Computed values

GGA-PBEsol gives a Cd_Al center in gadolinium aluminate perovskite (12.5% Cd) a theoretical energy gap between occupied and unoccupied states of 0.000 eV. PBEsol+D3 predicts that InGa₄Al₂As₇ in R3m has a theoretical energy gap between occupied and unoccupied states of 0.190 eV. HSE12 predicts that a Sb_Se center (site 2 of 4) in Mg₃Cd₃S₂Se₄ in Cm (1 in 12) has a theoretical energy gap between occupied and unoccupied states of 1.106 eV, a net spin magnetisation per cell of 1 μ_B and a maximum site-projected spin moment of 0.422 μ_B. GGA-PBEsol predicts that a Ge_N center in CsNO₂ (cesium nitrite) in P3₁21 (16.7% Ge) has a theoretical energy gap between occupied and unoccupied states of 0.693 eV. r2SCAN meta-GGA predicts that an Al_In center (site 1 of 2) in Cu₂HgIn₂S₅ in P1 (1 in 8) has a theoretical energy gap between occupied and unoccupied states of 0.083 eV. GGA-PBEsol gives a C_O center (next to 3 Al) in MgAl₂O₄ (magnesium aluminate) in Cmcm (2.5% C) a theoretical energy gap between occupied and unoccupied states of 0.757 eV. MS-B86bl gives Ga substituting for Ge in Ag2GeTe3 in Cc (1 in 6) a theoretical energy gap between occupied and unoccupied states of 0.000 eV. HSEsol gives an isolated sheet of TaSe₂ (tantalum diselenide) a theoretical energy gap between occupied and unoccupied states of 0.000 eV. r2SCAN+D3(BJ)-ATM predicts that a P_O center (site 1 of 6) in Zn₂BiVO₆ in P1̄ (1 in 24) has a theoretical energy gap between occupied and unoccupied states of 0.612 eV. HISS predicts that a S_Cl center in a sheet of WO₂Cl₂ (tungsten dichloride dioxide) (12.5% S) has a theoretical energy gap between occupied and unoccupied states of 1.756 eV, a net spin magnetisation per cell of 1 μ_B and a maximum site-projected spin moment of 0.492 μ_B. HSE03 gives a neutral Vac_O center (site 1 of 2) in Ti₂VO₆ in P4₂/mnm (36-atom cell) a theoretical energy gap between occupied and unoccupied states of 0.676 eV, a net spin magnetisation per cell of 6 μ_B and a maximum site-projected spin moment of 1.438 μ_B. HSE06 hybrid DFT predicts that B substituting for Si in CrSiTe3 in R-3 (1 in 6) (remark: doubtful: the moment doesn't fit the electron count, so bands are partly filled on this k-mesh) has a theoretical energy gap between occupied and unoccupied states of 0.000 eV, a net spin magnetisation per cell of 17.5 μ_B and a maximum site-projected spin moment of 3.443 μ_B.